Relaxed structures from a DFT study of N on Si's site at the C core of the basal 90° Shockley partial in SiC (P63mc)

They can include metastable forms and reference structures, such as a clean host or a free molecule. Learned potentials proposed many of the starting structures, and made any amorphous part.

The defect in the dipole's cell (C448NSi447, charge -1), relaxed in r2SCAN:
896
Lattice="19.5304 -20.1947 -1.4829 17.7455 20.1947 1.5496 0 0 12.3107" pbc="T T T"
Si 6.94 -4.803 -0.057
C 7.016 -2.92 -0.131
Si 5.291 -2.229 -0.095
C 19.095 -17.972 -0.02
Si 20.897 -17.353 -0.015
C 20.98 -15.454 0.009
C 15.686 -15.425 -0.008
Si 17.461 -14.804 0.002
Si 22.774 -14.831 0.02
C 17.498 -12.91 0.021
C 22.813 -12.922 0.041
Si 15.736 -12.277 0.017
Si 21.041 -12.29 0.034
C 10.428 -10.411 0.017
C 15.736 -10.398 0.031
C 21.052 -10.393 0.047
Si 13.963 -9.779 0.028
Si 19.272 -9.762 0.043
C 8.648 -7.942 -0.006
C 13.944 -7.903 0.04
Si 10.42 -7.346 0.024
C 10.416 -5.5 0.039
C 31.808 -5.319 0.031
Si 28.178 -4.577 0.04
C 33.727 -2.813 -0.002
C 28.166 -2.603 0.004
Si 31.962 -2.151 -0.019
Si 26.387 -12.317 0.061
C 26.398 -10.398 0.063
Si 24.618 -9.75 0.059
C 19.252 -7.865 0.057
C 24.615 -7.832 0.07
C 29.971 -7.827 0.057
Si 15.698 -7.261 0.051
Si 21.023 -7.233 0.066
Si 26.398 -7.18 0.072
C 15.651 -5.378 0.071
C 20.971 -5.341 0.084
C 26.382 -5.258 0.083
Si 12.147 -4.823 0.057
Si 17.397 -4.73 0.08
Si 22.739 -4.695 0.094
C 12.114 -2.941 0.092
C 17.288 -2.837 0.103
C 22.624 -2.8 0.123
Si 10.358 -2.419 0.069
Si 15.493 -2.221 0.103
Si 20.797 -2.188 0.113
Si 26.225 -2.076 0.133
C 15.269 -0.336 0.132
C 20.58 -0.304 0.132
Si 18.774 0.322 0.118
C 9.965 -0.554 0.24
Si 13.442 0.274 0.156
Si 24.047 0.37 0.192
C 7.797 1.995 0.199
C 25.84 -0.22 0.3
C 8.541 -0.476 0.68
N 7.764 0.588 0.881
C 29.614 -0.195 1.306
Si 7.899 -2.317 1.373
Si 4.679 0.27 1.371
Si 31.405 0.386 1.429
Si 18.241 -17.336 1.52
C 18.325 -15.443 1.54
Si 14.831 -14.777 1.533
Si 20.109 -14.816 1.55
Si 13.09 -12.27 1.55
Si 7.767 -7.327 1.523
C 7.782 -5.469 1.497
C 4.416 -2.892 1.463
C 30.993 -2.76 1.534
Si 2.699 -2.209 1.463
Si 34.662 -2.187 1.531
Si 29.205 -2.052 1.503
C 2.848 -0.314 1.468
C 34.865 -0.293 1.497
Si 36.67 0.329 1.513
C 4.928 2.192 1.476
C 31.581 2.275 1.502
Si 6.745 2.853 1.547
Si 33.356 2.88 1.519
Si 28.164 3.023 1.526
C 6.811 4.724 1.538
C 28.177 4.871 1.541
Si 29.946 5.453 1.54
C 15.797 12.308 1.533
C 21.102 12.289 1.533
Si 17.583 12.933 1.529
Si 22.876 12.905 1.529
Si 12.24 12.973 1.533
C 17.639 14.823 1.509
C 22.913 14.779 1.506
Si 14.096 15.484 1.507
Si 19.433 15.454 1.502
C 19.544 17.346 1.475
Si 17.805 17.994 1.476
C 23.649 -15.463 1.563
C 14.855 -12.894 1.552
C 20.15 -12.914 1.569
C 25.483 -12.929 1.601
Si 18.383 -12.285 1.564
Si 23.707 -12.292 1.586
C 13.087 -10.404 1.562
C 18.388 -10.396 1.578
C 23.723 -10.387 1.595
Si 11.312 -9.8 1.558
Si 16.614 -9.766 1.574
Si 21.94 -9.755 1.59
Si 27.29 -9.749 1.605
C 11.303 -7.939 1.563
C 16.591 -7.877 1.588
C 21.928 -7.851 1.603
C 27.294 -7.82 1.608
Si 13.055 -7.296 1.579
Si 18.354 -7.245 1.598
Si 23.707 -7.212 1.611
Si 29.078 -7.173 1.595
C 13.024 -5.424 1.599
C 18.299 -5.357 1.617
C 23.666 -5.312 1.628
C 29.09 -5.238 1.581
Si 9.539 -4.882 1.567
Si 14.757 -4.754 1.611
Si 20.057 -4.715 1.626
Si 30.921 -4.661 1.567
Si 25.446 -4.647 1.633
C 9.564 -3.035 1.601
C 14.663 -2.861 1.639
C 19.94 -2.822 1.649
Si 12.878 -2.267 1.645
Si 18.132 -2.203 1.644
C 15.943 2.201 1.639
C 21.251 2.23 1.64
C 26.428 2.391 1.637
Si 12.319 2.768 1.646
Si 17.704 2.837 1.632
Si 22.987 2.879 1.642
C 12.243 4.672 1.607
C 17.618 4.726 1.607
C 22.922 4.763 1.608
Si 8.631 5.294 1.578
Si 14.025 5.331 1.602
Si 19.381 5.367 1.604
Si 24.664 5.436 1.594
C 8.638 7.223 1.567
C 13.994 7.239 1.579
C 19.341 7.259 1.581
C 24.644 7.305 1.574
C 29.952 7.322 1.558
Si 12.205 7.863 1.574
Si 17.56 7.88 1.577
Si 22.87 7.901 1.576
Si 28.179 7.927 1.559
C 12.206 9.777 1.555
C 17.55 9.77 1.557
C 22.858 9.771 1.559
Si 10.429 10.436 1.55
Si 15.776 10.407 1.553
Si 21.091 10.404 1.554
Si 26.397 10.391 1.558
C 25.352 -2.747 1.669
Si 23.489 -2.157 1.666
C 12.578 -0.385 1.713
C 17.927 -0.317 1.658
C 23.221 -0.279 1.717
Si 16.113 0.307 1.663
Si 21.421 0.339 1.675
C 10.532 2.084 1.663
Si 10.717 0.186 1.807
Si 26.621 0.546 1.882
Si 7.253 0.394 2.747
Si 28.828 0.55 2.808
C 7.008 -2.938 2.941
C 5.518 -0.334 2.928
Si 6.932 -4.822 3.015
Si 5.312 -2.24 2.97
C 32.227 -0.264 2.983
Si 2.026 0.321 2.993
Si 34.026 0.347 3.031
C 2.222 2.216 3.012
C 29.005 2.396 3.044
Si 4.038 2.829 3.012
Si 30.764 2.944 3.048
C 14.971 14.839 3.049
C 20.283 14.804 3.046
Si 22.064 15.429 3.041
Si 16.775 15.465 3.044
C 16.885 17.361 3.022
C 19.092 -17.97 3.061
Si 20.892 -17.346 3.07
C 15.686 -15.425 3.07
C 20.978 -15.45 3.09
Si 17.461 -14.803 3.08
Si 22.771 -14.827 3.105
C 17.498 -12.909 3.099
C 22.813 -12.919 3.122
Si 15.735 -12.277 3.095
Si 21.04 -12.288 3.113
Si 26.386 -12.311 3.146
C 10.427 -10.41 3.093
C 15.736 -10.397 3.109
C 21.051 -10.392 3.125
C 26.398 -10.394 3.144
Si 13.963 -9.778 3.104
Si 19.272 -9.762 3.121
Si 24.617 -9.749 3.138
C 8.647 -7.937 3.069
C 13.943 -7.9 3.116
C 19.252 -7.865 3.135
C 24.615 -7.832 3.148
C 29.971 -7.826 3.136
Si 10.417 -7.338 3.096
Si 15.698 -7.26 3.128
Si 21.023 -7.232 3.144
C 10.409 -5.485 3.108
C 15.65 -5.377 3.148
C 31.808 -5.318 3.109
Si 12.14 -4.812 3.137
Si 28.178 -4.577 3.118
C 33.727 -2.813 3.076
C 28.166 -2.603 3.082
Si 31.962 -2.151 3.059
C 7.63 2.207 3.071
C 34.199 2.238 3.057
C 9.527 4.633 3.131
C 14.939 4.709 3.146
C 20.278 4.739 3.147
C 25.545 4.835 3.134
C 30.809 4.818 3.075
Si 11.321 5.297 3.137
Si 5.916 5.358 3.077
Si 16.712 5.353 3.142
Si 22.032 5.385 3.142
Si 27.299 5.47 3.09
C 11.311 7.221 3.115
C 16.673 7.251 3.119
C 21.997 7.271 3.118
C 27.294 7.331 3.096
Si 9.531 7.867 3.105
Si 14.886 7.872 3.115
Si 20.221 7.888 3.116
Si 25.52 7.92 3.108
C 9.536 9.789 3.092
C 14.882 9.771 3.095
C 20.208 9.77 3.096
C 25.511 9.78 3.099
Si 13.104 10.415 3.091
Si 18.438 10.405 3.092
Si 23.739 10.397 3.093
C 13.124 12.327 3.074
C 18.456 12.298 3.071
C 23.742 12.27 3.073
Si 14.918 12.944 3.069
Si 20.233 12.922 3.067
Si 26.398 -7.18 3.15
C 20.971 -5.341 3.162
C 26.382 -5.258 3.162
Si 17.396 -4.729 3.158
Si 22.739 -4.694 3.172
C 12.087 -2.928 3.173
C 17.284 -2.836 3.179
C 22.624 -2.8 3.2
Si 10.322 -2.384 3.178
Si 15.487 -2.221 3.181
Si 20.798 -2.188 3.19
Si 26.225 -2.076 3.21
C 15.257 -0.335 3.204
C 20.581 -0.304 3.209
Si 13.424 0.273 3.24
Si 18.775 0.323 3.195
C 13.255 2.168 3.189
C 18.609 2.215 3.174
C 23.867 2.261 3.187
Si 9.533 2.701 3.158
Si 15.025 2.816 3.175
Si 20.359 2.853 3.174
Si 25.569 2.973 3.173
Si 24.048 0.37 3.27
C 9.877 -0.541 3.413
C 25.841 -0.22 3.378
C 8.289 -0.516 3.978
C 29.613 -0.195 4.383
C 4.431 -2.868 4.528
Si 7.882 -2.348 4.464
Si 2.701 -2.212 4.538
C 2.888 -0.315 4.522
Si 4.7 0.306 4.491
Si 31.403 0.386 4.507
C 17.966 19.891 4.547
Si 18.239 -17.333 4.601
C 23.651 -15.468 4.645
C 18.324 -15.441 4.619
Si 14.831 -14.776 4.611
Si 20.109 -14.814 4.631
C 14.855 -12.893 4.63
C 20.15 -12.914 4.648
Si 13.089 -12.269 4.627
Si 18.382 -12.285 4.642
C 13.086 -10.403 4.639
Si 11.311 -9.798 4.633
C 11.3 -7.935 4.636
Si 7.766 -7.33 4.601
C 7.777 -5.471 4.574
Si 9.538 -4.89 4.649
Si 30.921 -4.661 4.645
C 30.992 -2.76 4.611
Si 34.66 -2.187 4.611
Si 29.204 -2.052 4.581
C 34.86 -0.292 4.58
Si 36.662 0.332 4.599
C 4.912 2.201 4.554
C 31.581 2.275 4.58
Si 6.744 2.82 4.597
Si 33.356 2.881 4.597
Si 28.164 3.023 4.604
C 6.805 4.714 4.618
C 28.177 4.871 4.618
Si 29.946 5.453 4.618
C 8.635 7.225 4.644
C 29.952 7.322 4.635
Si 28.178 7.928 4.636
C 12.206 9.777 4.633
C 17.55 9.771 4.635
C 22.858 9.772 4.635
Si 10.429 10.437 4.63
Si 15.776 10.407 4.631
Si 21.09 10.403 4.631
Si 26.396 10.393 4.635
C 15.798 12.308 4.611
C 21.101 12.288 4.61
Si 17.583 12.933 4.607
Si 22.874 12.899 4.608
Si 12.24 12.973 4.611
C 17.638 14.823 4.587
C 22.91 14.771 4.585
Si 14.095 15.484 4.585
Si 19.431 15.454 4.58
C 19.537 17.348 4.559
Si 17.797 17.995 4.559
C 25.485 -12.938 4.683
Si 23.71 -12.296 4.668
C 18.389 -10.396 4.656
C 23.724 -10.39 4.674
Si 16.614 -9.766 4.651
Si 21.942 -9.757 4.669
Si 27.29 -9.751 4.686
C 16.591 -7.877 4.665
C 21.928 -7.852 4.681
C 27.294 -7.821 4.687
Si 13.054 -7.295 4.654
Si 18.354 -7.245 4.675
Si 23.707 -7.212 4.689
Si 29.078 -7.173 4.674
C 13.022 -5.423 4.673
C 18.3 -5.357 4.693
C 23.666 -5.312 4.706
C 29.089 -5.238 4.659
Si 14.755 -4.753 4.688
Si 20.057 -4.716 4.704
Si 25.445 -4.647 4.711
C 9.554 -3.053 4.691
C 14.658 -2.86 4.715
C 19.94 -2.822 4.725
C 25.352 -2.747 4.746
Si 12.87 -2.262 4.725
Si 18.132 -2.203 4.719
Si 23.489 -2.157 4.744
C 17.926 -0.317 4.731
Si 16.111 0.307 4.736
C 10.503 2.091 4.718
C 15.944 2.201 4.715
C 21.251 2.23 4.718
C 26.428 2.391 4.715
Si 12.303 2.767 4.714
Si 17.705 2.837 4.709
Si 22.988 2.879 4.719
C 12.238 4.671 4.682
C 17.618 4.726 4.685
C 22.922 4.763 4.685
Si 8.622 5.294 4.658
Si 14.022 5.33 4.679
Si 19.381 5.367 4.681
Si 24.664 5.436 4.671
C 13.993 7.238 4.657
C 19.341 7.259 4.658
C 24.643 7.305 4.651
Si 12.204 7.863 4.652
Si 17.56 7.88 4.655
Si 22.87 7.901 4.653
C 12.571 -0.38 4.795
C 23.221 -0.279 4.795
Si 21.422 0.339 4.753
Si 10.689 0.187 4.891
Si 26.621 0.546 4.96
Si 7.453 0.239 5.788
Si 28.827 0.55 5.887
C 7.019 -2.951 6.039
C 5.594 -0.348 5.976
C 19.094 -17.97 6.138
Si 20.897 -17.349 6.15
C 15.685 -15.424 6.148
C 8.647 -7.941 6.146
Si 6.936 -4.826 6.104
Si 5.331 -2.246 6.055
Si 31.96 -2.151 6.137
C 32.223 -0.263 6.061
Si 2.055 0.319 6.07
Si 34.021 0.348 6.11
C 7.67 2.128 6.085
C 2.227 2.214 6.09
C 34.197 2.239 6.136
C 29.005 2.396 6.121
Si 4.042 2.826 6.101
Si 30.764 2.944 6.126
C 18.457 12.3 6.148
Si 14.918 12.944 6.147
Si 20.235 12.923 6.145
C 14.97 14.839 6.127
C 20.287 14.809 6.123
Si 22.07 15.432 6.115
Si 16.774 15.465 6.123
C 16.882 17.361 6.102
C 20.981 -15.452 6.169
Si 17.46 -14.803 6.159
Si 22.778 -14.836 6.188
C 17.497 -12.909 6.177
C 22.815 -12.927 6.202
Si 15.735 -12.277 6.172
Si 21.042 -12.292 6.193
Si 26.389 -12.327 6.229
C 10.428 -10.41 6.17
C 15.736 -10.398 6.186
C 21.053 -10.394 6.203
C 26.398 -10.404 6.224
Si 13.963 -9.779 6.181
Si 19.273 -9.763 6.199
Si 24.62 -9.754 6.217
C 13.943 -7.902 6.191
C 19.252 -7.866 6.212
C 24.616 -7.835 6.226
C 29.971 -7.828 6.214
Si 10.418 -7.344 6.174
Si 15.698 -7.261 6.204
Si 21.024 -7.234 6.222
Si 26.398 -7.181 6.228
C 10.411 -5.495 6.186
C 15.65 -5.378 6.223
C 20.971 -5.342 6.24
C 26.382 -5.258 6.239
C 31.808 -5.319 6.187
Si 12.141 -4.817 6.215
Si 17.397 -4.73 6.234
Si 22.739 -4.695 6.25
Si 28.177 -4.577 6.195
C 33.725 -2.814 6.154
C 28.166 -2.603 6.159
Si 9.54 2.688 6.225
Si 15.021 2.815 6.249
C 9.527 4.627 6.207
C 14.938 4.708 6.222
C 20.278 4.739 6.225
C 25.545 4.835 6.211
C 30.809 4.818 6.152
Si 5.922 5.343 6.159
Si 11.319 5.294 6.214
Si 16.711 5.353 6.219
Si 22.032 5.385 6.219
Si 27.299 5.47 6.167
C 11.311 7.219 6.192
C 16.672 7.251 6.197
C 21.997 7.27 6.195
C 27.294 7.33 6.174
Si 9.53 7.863 6.184
Si 14.885 7.871 6.193
Si 20.221 7.887 6.193
Si 25.52 7.92 6.185
C 9.536 9.787 6.171
C 14.882 9.771 6.173
C 20.208 9.77 6.174
C 25.512 9.78 6.175
Si 13.104 10.415 6.169
Si 18.439 10.406 6.169
Si 23.739 10.395 6.171
C 13.124 12.327 6.152
C 23.741 12.267 6.151
C 12.091 -2.936 6.252
C 17.287 -2.837 6.254
C 22.624 -2.8 6.278
Si 10.324 -2.398 6.265
Si 15.491 -2.221 6.255
Si 20.798 -2.188 6.267
Si 26.225 -2.076 6.288
C 15.265 -0.336 6.277
C 20.581 -0.304 6.286
Si 13.434 0.272 6.312
Si 18.775 0.322 6.27
Si 24.047 0.37 6.348
C 13.248 2.167 6.259
C 18.609 2.215 6.251
C 23.867 2.261 6.265
Si 20.359 2.852 6.251
Si 25.569 2.973 6.251
C 9.911 -0.563 6.512
C 25.841 -0.22 6.456
C 8.334 -0.544 7.146
C 29.612 -0.195 7.462
C 4.434 -2.873 7.603
Si 7.899 -2.357 7.588
Si 2.711 -2.215 7.617
C 2.924 -0.32 7.591
Si 4.765 0.283 7.572
Si 31.402 0.386 7.586
C 4.935 2.178 7.627
C 19.545 17.349 7.634
Si 17.802 17.994 7.636
C 17.987 19.891 7.619
Si 18.24 -17.335 7.677
C 18.324 -15.442 7.696
Si 14.83 -14.777 7.689
Si 20.108 -14.817 7.708
C 14.855 -12.894 7.708
C 20.149 -12.916 7.725
Si 13.09 -12.27 7.705
Si 18.382 -12.286 7.72
Si 23.718 -12.312 7.746
C 13.087 -10.405 7.716
C 18.388 -10.396 7.733
Si 11.312 -9.801 7.711
Si 16.614 -9.767 7.729
Si 21.945 -9.762 7.746
C 11.302 -7.941 7.713
C 16.59 -7.877 7.742
Si 7.766 -7.337 7.68
Si 13.056 -7.3 7.73
C 7.779 -5.485 7.656
C 13.028 -5.433 7.747
C 29.089 -5.238 7.736
Si 9.541 -4.905 7.73
Si 30.921 -4.662 7.723
C 30.991 -2.76 7.689
Si 34.661 -2.187 7.686
Si 29.204 -2.052 7.659
C 34.862 -0.293 7.652
Si 36.666 0.331 7.67
C 31.58 2.275 7.658
Si 6.773 2.759 7.654
Si 33.355 2.881 7.675
Si 28.164 3.023 7.681
C 6.821 4.669 7.688
C 28.177 4.871 7.696
Si 8.627 5.278 7.735
Si 24.664 5.436 7.749
Si 29.946 5.453 7.695
C 8.637 7.214 7.722
C 13.993 7.237 7.734
C 19.341 7.259 7.736
C 24.644 7.305 7.728
C 29.952 7.322 7.713
Si 12.204 7.861 7.729
Si 17.56 7.88 7.732
Si 22.87 7.9 7.73
Si 28.179 7.927 7.713
C 12.206 9.775 7.711
C 17.551 9.771 7.712
C 22.857 9.77 7.712
Si 10.429 10.434 7.708
Si 15.776 10.407 7.708
Si 21.09 10.402 7.709
Si 26.396 10.391 7.712
C 15.798 12.308 7.688
C 21.101 12.287 7.687
Si 17.584 12.933 7.684
Si 22.874 12.898 7.685
Si 12.24 12.973 7.689
C 17.64 14.823 7.664
C 22.91 14.773 7.66
Si 14.094 15.484 7.663
Si 19.433 15.454 7.659
C 25.495 -12.977 7.766
C 23.729 -10.4 7.751
Si 27.291 -9.753 7.762
C 21.93 -7.856 7.759
C 27.295 -7.822 7.764
Si 18.354 -7.246 7.752
Si 23.708 -7.214 7.767
Si 29.078 -7.174 7.751
C 18.299 -5.358 7.77
C 23.666 -5.313 7.783
Si 14.759 -4.756 7.764
Si 20.057 -4.716 7.781
Si 25.445 -4.647 7.788
C 9.568 -3.077 7.777
C 14.67 -2.865 7.788
C 19.941 -2.823 7.802
C 25.351 -2.747 7.824
Si 12.885 -2.271 7.8
Si 18.133 -2.203 7.796
Si 23.489 -2.157 7.822
C 17.929 -0.318 7.808
Si 16.116 0.306 7.811
Si 21.42 0.338 7.83
C 10.514 2.075 7.793
C 15.943 2.2 7.79
C 21.251 2.23 7.796
C 26.428 2.391 7.792
Si 12.302 2.763 7.789
Si 17.703 2.837 7.786
Si 22.987 2.879 7.797
C 12.239 4.669 7.758
C 17.617 4.726 7.762
C 22.922 4.763 7.763
Si 14.021 5.329 7.756
Si 19.381 5.366 7.759
C 12.61 -0.386 7.868
C 23.22 -0.279 7.872
Si 10.745 0.157 7.966
Si 26.621 0.546 8.038
Si 7.524 0.196 8.918
Si 28.827 0.55 8.965
C 7.006 -2.989 9.126
Si 5.34 -2.261 9.142
C 5.638 -0.371 9.075
C 32.226 -0.263 9.138
Si 2.056 0.313 9.134
C 19.096 -17.973 9.213
Si 20.901 -17.355 9.221
C 20.98 -15.456 9.243
C 15.685 -15.425 9.225
Si 17.46 -14.804 9.236
Si 15.735 -12.277 9.25
C 10.428 -10.411 9.248
C 8.647 -7.944 9.226
Si 6.931 -4.84 9.184
C 33.727 -2.813 9.231
C 28.166 -2.603 9.237
Si 31.961 -2.151 9.215
Si 34.025 0.348 9.186
C 7.694 2.086 9.177
C 2.237 2.208 9.163
C 34.198 2.239 9.212
C 29.004 2.396 9.199
Si 4.066 2.798 9.184
Si 30.763 2.944 9.204
C 4.13 4.704 9.208
C 30.809 4.818 9.23
Si 5.944 5.278 9.248
Si 27.3 5.47 9.245
C 9.536 9.782 9.249
Si 13.105 10.414 9.246
Si 18.439 10.405 9.247
Si 23.738 10.393 9.248
C 13.124 12.326 9.229
C 18.457 12.299 9.226
C 23.74 12.262 9.227
Si 14.918 12.943 9.224
Si 20.235 12.922 9.223
C 14.97 14.839 9.204
C 20.287 14.807 9.2
Si 22.072 15.428 9.195
Si 16.775 15.464 9.2
C 16.883 17.36 9.176
Si 22.776 -14.839 9.258
C 17.497 -12.909 9.254
C 22.812 -12.929 9.275
Si 21.041 -12.292 9.268
Si 26.392 -12.326 9.299
C 15.736 -10.398 9.264
C 21.053 -10.395 9.28
C 26.401 -10.404 9.297
Si 13.963 -9.779 9.259
Si 19.273 -9.763 9.276
Si 24.621 -9.755 9.293
C 13.943 -7.903 9.27
C 19.252 -7.866 9.29
C 24.616 -7.835 9.303
C 29.971 -7.828 9.291
Si 10.42 -7.351 9.252
Si 15.698 -7.261 9.283
Si 21.024 -7.234 9.299
Si 26.399 -7.181 9.305
C 10.419 -5.508 9.265
C 15.651 -5.379 9.301
C 20.971 -5.342 9.317
C 26.382 -5.259 9.317
C 31.808 -5.319 9.264
Si 12.154 -4.832 9.291
Si 17.397 -4.73 9.312
Si 22.739 -4.695 9.327
Si 28.177 -4.577 9.273
C 12.128 -2.966 9.326
C 17.29 -2.838 9.332
Si 10.369 -2.43 9.332
Si 15.495 -2.223 9.332
Si 20.797 -2.188 9.345
Si 18.774 0.322 9.349
C 13.253 2.167 9.335
C 18.608 2.214 9.329
C 23.866 2.261 9.343
Si 9.548 2.675 9.3
Si 15.023 2.816 9.325
Si 20.358 2.852 9.329
Si 25.568 2.973 9.329
C 9.532 4.616 9.284
C 14.939 4.709 9.3
C 20.277 4.738 9.302
C 25.545 4.835 9.289
Si 11.321 5.29 9.291
Si 16.712 5.353 9.296
Si 22.031 5.385 9.297
C 11.312 7.216 9.271
C 16.673 7.251 9.274
C 21.997 7.27 9.273
C 27.295 7.33 9.251
Si 9.53 7.854 9.262
Si 14.886 7.871 9.27
Si 20.221 7.886 9.271
Si 25.52 7.919 9.263
C 14.882 9.771 9.25
C 20.208 9.768 9.251
C 25.512 9.779 9.253
C 22.624 -2.801 9.355
Si 26.225 -2.076 9.366
C 15.277 -0.337 9.356
C 20.58 -0.304 9.364
Si 13.452 0.272 9.386
Si 24.047 0.37 9.426
C 10.018 -0.621 9.543
C 25.84 -0.22 9.533
C 8.536 -0.689 10.038
C 29.614 -0.195 10.539
Si 7.936 -2.31 10.616
C 2.892 -0.325 10.643
C 7.781 -5.484 10.738
C 4.425 -2.897 10.672
Si 2.711 -2.213 10.687
Si 29.205 -2.052 10.736
C 34.866 -0.293 10.729
Si 4.771 0.238 10.685
Si 36.672 0.328 10.744
Si 31.404 0.386 10.663
C 4.943 2.141 10.719
C 31.58 2.275 10.735
C 17.639 14.822 10.741
C 22.906 14.756 10.736
Si 14.095 15.484 10.74
Si 19.433 15.453 10.735
C 19.542 17.345 10.706
Si 17.803 17.994 10.709
C 17.982 19.89 10.683
Si 18.241 -17.337 10.752
C 23.655 -15.478 10.793
C 18.324 -15.443 10.772
Si 14.831 -14.777 10.767
Si 20.109 -14.817 10.782
C 25.488 -12.952 10.826
C 14.855 -12.894 10.785
C 20.149 -12.916 10.802
Si 13.09 -12.27 10.783
Si 18.382 -12.286 10.797
Si 23.712 -12.302 10.817
C 13.087 -10.405 10.795
C 18.388 -10.396 10.811
C 23.726 -10.393 10.828
Si 11.312 -9.801 10.79
Si 16.614 -9.767 10.807
Si 21.943 -9.759 10.823
Si 27.291 -9.751 10.837
C 11.302 -7.941 10.795
C 16.59 -7.877 10.821
C 21.929 -7.854 10.836
C 27.295 -7.822 10.841
Si 7.765 -7.335 10.76
Si 13.057 -7.302 10.812
Si 18.353 -7.245 10.83
Si 23.707 -7.213 10.843
Si 29.078 -7.173 10.828
C 13.03 -5.434 10.832
C 18.299 -5.358 10.849
C 29.09 -5.238 10.814
Si 9.546 -4.911 10.804
Si 14.76 -4.756 10.844
Si 30.921 -4.661 10.8
C 9.588 -3.098 10.845
C 30.992 -2.76 10.767
Si 34.663 -2.187 10.764
Si 6.803 2.584 10.793
Si 33.356 2.881 10.752
Si 28.163 3.023 10.759
C 6.846 4.579 10.808
C 12.243 4.671 10.837
C 17.617 4.726 10.84
C 22.922 4.763 10.84
C 28.177 4.871 10.774
Si 8.631 5.253 10.817
Si 14.024 5.33 10.834
Si 19.381 5.366 10.837
Si 24.664 5.435 10.826
Si 29.946 5.453 10.773
C 8.636 7.201 10.802
C 13.994 7.238 10.812
C 19.341 7.259 10.814
C 24.644 7.305 10.806
C 29.953 7.322 10.791
Si 12.205 7.861 10.806
Si 17.56 7.88 10.81
Si 22.87 7.9 10.809
Si 28.179 7.927 10.792
C 12.207 9.775 10.788
C 17.551 9.77 10.79
C 22.857 9.77 10.791
Si 10.429 10.434 10.784
Si 15.776 10.407 10.786
Si 21.089 10.4 10.786
Si 26.396 10.39 10.791
C 15.798 12.308 10.766
C 21.098 12.282 10.765
Si 17.584 12.932 10.762
Si 22.871 12.891 10.762
Si 12.24 12.973 10.766
C 23.666 -5.313 10.861
Si 20.057 -4.716 10.859
Si 25.445 -4.647 10.866
C 14.675 -2.865 10.87
C 19.94 -2.823 10.881
C 25.351 -2.747 10.902
Si 12.894 -2.268 10.87
Si 18.133 -2.203 10.876
Si 23.488 -2.157 10.899
C 12.627 -0.381 10.943
C 17.928 -0.318 10.889
Si 16.115 0.306 10.894
Si 21.42 0.338 10.908
C 10.52 2.085 10.872
C 15.942 2.2 10.87
C 21.25 2.23 10.873
C 26.428 2.391 10.87
Si 12.312 2.767 10.865
Si 17.703 2.836 10.864
Si 22.987 2.879 10.875
C 23.22 -0.279 10.95
Si 10.762 0.188 10.989
Si 26.621 0.546 11.115
Si 28.828 0.55 12.042
C 5.363 -0.445 12.205
C 32.227 -0.264 12.215
Si 2.061 0.305 12.207
C 2.236 2.205 12.239
Si 4.057 2.808 12.246
Si 34.027 0.347 12.262
C 34.199 2.238 12.289
C 29.005 2.396 12.277
Si 30.764 2.944 12.281
C 30.809 4.818 12.308
Si 5.929 5.32 12.296
Si 27.299 5.47 12.323
C 11.313 7.218 12.348
C 27.294 7.33 12.329
Si 9.531 7.859 12.336
Si 14.886 7.872 12.348
Si 20.221 7.887 12.349
Si 25.52 7.919 12.341
C 9.537 9.784 12.324
C 14.882 9.771 12.328
C 20.208 9.769 12.33
C 25.512 9.779 12.332
Si 13.105 10.415 12.324
Si 18.438 10.405 12.325
Si 23.738 10.394 12.327
C 13.124 12.327 12.307
C 18.455 12.298 12.304
C 23.74 12.264 12.307
Si 14.918 12.944 12.302
Si 20.233 12.921 12.3
C 14.971 14.839 12.282
C 20.284 14.803 12.278
Si 22.067 15.425 12.265
Si 16.775 15.465 12.277
C 16.885 17.36 12.253
C 13.251 2.168 12.419
C 18.608 2.215 12.407
C 23.866 2.261 12.42
Si 9.601 2.684 12.416
Si 15.023 2.816 12.406
Si 20.358 2.852 12.407
Si 25.568 2.973 12.406
C 9.54 4.619 12.371
C 14.939 4.709 12.378
C 20.278 4.738 12.38
C 25.545 4.835 12.367
Si 11.328 5.294 12.37
Si 16.712 5.353 12.374
Si 22.032 5.385 12.375
C 16.673 7.251 12.352
C 21.997 7.27 12.352
C 17.984 19.888 13.765
